crystal	case	theory	remark	result
amorphous InGaZnO4 cooled from the melt at 270 K/ps	In atom (bonded to 6 O at 2.07 to 2.45 Å), undefected host, quenched structure no. 1	r²SCAN with semicore states	such values missed their lab check, which had only other elements; a learned potential made the glass; the sign means little, as η is near 1	quadrupole coupling C_Q of ¹¹⁵In -204 MHz
amorphous Ta2O5 with 4.7 OH per 100 Å² of surface	bis(tert-butylimido)bis(dimethylamido)molybdenum adsorbed, 1.27 nm² periodic slab model	optB88-vdW//r²SCAN+rVV10	not checked against measurements; a lower, reacted state exists; crowded by its periodic images; one patch of a glass that a learned potential made; the slab has a lower form	molecular adsorption energy (negative if bound) -2.09 eV
gas-phase DEA reaction WH2F + e⁻ → WHF + H⁻	-	PBE0-D3(BJ)//ωB97X-D3(BJ)	not checked against measurements	thermochemical threshold energy at 0 K 2.36 eV
gaseous AlH2Et	name: ethyldihydridoaluminium	PBE0-D3(BJ)//ωB97X-D3(BJ)	-	vertical ionization energy 9.65 eV; adiabatic ionization energy 8.75 eV
isolated Mo adatom on clean Ta-terminated θ-TaN(0001)	-	rev-vdW-DF2	-	distance to the nearest Ta atom (at its lowest site) 2.57 Å; height above the clean surface's outermost atom (at its lowest site) 1.90 Å; Bader charge (at its lowest site) -0.45 e; magnitude of its Hirshfeld spin moment (at its lowest site) 0.00 μB
In2O3 in the amorphous phase	In atom (bonded to 6 O at 2.04 to 2.39 Å), undefected host, quenched structure no. 1	r2SCAN	such values missed their lab check, which had only other elements; a learned potential made the glass; the sign means little, as η is near 1	quadrupole coupling C_Q of ¹¹⁵In 272 MHz; field-gradient asymmetry η 0.93
an O vacancy with added 2 Cl near the interface of amorphous HfO2 on amorphous In2O3	0.6 Å into the amorphous In2O3 from interface 1	TASK	one site in one model; the glass itself may hold the carrier; includes a wider rearrangement of the stack; the same calculation in HSE06 missed its lab check	transition level above valence band of amorphous In2O3 (+2/0) 0.28 eV
amorphous SiO2 with 4.1 OH per nm²	Hf atom (in Cl3Hf; bonded to 3 Cl, and to 2 O of the surface) of the adsorbed product of the step O-H* + HfCl4 → O-HfCl3* + HCl, coverage 0.69 per nm²	r²SCAN ΔSCF on r²SCAN+rVV10 geometries	not checked against measurements; one small patch, and a learned potential made the glass; the surface is metastable, as it has a lower form; the product may have lower forms; less sure for a transition metal in a compound	core-level Hf 4f7/2 binding-energy shift (relative to Hf bonded to 4 Cl in gaseous HfCl4) -1.06 eV; initial-state part of the Hf 4f7/2 shift (relative to Hf bonded to 4 Cl in gaseous HfCl4) -0.48 eV; final-state (screening) part of the Hf 4f7/2 shift (relative to Hf bonded to 4 Cl in gaseous HfCl4) -0.58 eV